At the WC level, monoclinic Ta-Ru compound Ta$_{5}$Ru (#12) ((001) plane strained biaxially by -1%) shows a DOS near E$_{F}$ (about ±0.2 eV) of 0.706 states/eV per atom.
According to r2SCAN+rVV10, trigonal VHf$_{3}$S$_{4}$Te$_{4}$ (#156) (strained +1.2% in shear between [11$\bar{2}$0] and [0001]) has a distance from hafnium to the closest atom in its first coordination shell of 2.521 Å and a maximum distance from Hf to its first-shell neighbors of 2.567 Å.
At the GFN1-xTB (tight binding) level, trigonal Pb$_{5}$CdSe$_{6}$ (lead cadmium selenide) (#164) (at 2 GPa) shows a cell volume per atom of 25.3 Å³ per atom.
According to TPSS, hexagonal Cu-Ag compound Cu$_{7}$Ag (#187) ((10$\bar{1}$0) plane strained biaxially by +1.5%) has a DOS near E$_{F}$ (about ±0.2 eV) of 0.340 states/eV per atom.
At the MACE-MPA-0 (machine-learned potential) level, C₄CrSiTi₂ (P3m1) shows a stiffness matrix element C44 of 51.55 GPa, a Voigt-Reuss-Hill Poisson ratio ν$_{VRH}$ of 0.331, a polycrystalline longitudinal sound velocity of 7.214 km/s, a polycrystalline transverse sound velocity of 3.622 km/s and a Debye temperature from elastic constants of 532.6 K.
According to HSE06, TaNb2MoCo8 (P3m1) (at 5 GPa) (remark: doubtful) has a cell volume per atom of 13.0 Å³ per atom.
At the SOGGA level, TiTaMo4 (F-43m) shows a ΔE$_{f}$ of 0.02 eV/atom.
According to PBEsol, tetragonal Fe-Pt-Zn compound FePt$_{2}$Zn (#123) ((001) plane strained biaxially by +2.4%) has a strain along the (001) plane normal of -2.959 %.